Computed values

At the DD-r2SCANH with spin-orbit coupling level, CuN3 [I41/amd] shows a DD-r²SCANH direct–fundamental gap difference E$_{g}$,dir − E$_{g}$ of 0.00 eV.
At the DD-r2SCANH with spin-orbit coupling level, Cu2BeGeSe4 [I-4] shows a DD-r²SCANH direct–fundamental gap difference E$_{g}$,dir − E$_{g}$ of 0.12 eV.
At the DD-r2SCANH with spin-orbit coupling level, MgHgSe2 [I-42d] shows a DD-r²SCANH direct–fundamental gap difference E$_{g}$,dir − E$_{g}$ of 0.00 eV.
According to DD-r2SCANH with spin-orbit coupling, Sr$_{3}$(AsO$_{4}$)$_{2}$ [R$\bar{3}$m] has a DD-r²SCANH direct–fundamental gap difference E$_{g}$,dir − E$_{g}$ of 0.05 eV.